Computed values

- 1T-NbS2, neutral V_Nb, Nb-rich regime: r²SCAN+rVV10 E_form 4.1 eV
- tetragonal Ba2AgGa3Al4 in P-4m2, no. 115, neutral V_Al, 1d site (0, 0, 0.5), under Al-rich conditions: r²SCAN E_form 0.9 eV
- 3R-InSe, neutral V_In, under In-rich growth conditions, 3a site at x = 0, y = 0, z = 0.11: r²SCAN+rVV10 E_form 2.5 eV
- tetragonal ZrVSi in P4/nmm, no. 129, neutral v_V, V-rich regime: r²SCAN E_form 3.0 eV
- rhombohedral Ba2MgB6O12 in R-3, no. 148, neutral V_B, B-rich regime: r²SCAN E_form 9.1 eV
- hexagonal YGaO3 in P63cm, no. 185, neutral V_O, 4b site (1/3, 2/3, 0.26), O-rich conditions: r²SCAN E_form 4.9 eV
- tetragonal BaCr2As2 in I4/mmm, no. 139, neutral V_As, As-rich regime: r²SCAN E_form 2.9 eV
- zinc blende MgSe, neutral V_Se, Se-rich regime: r²SCAN+rVV10 E_form 4.5 eV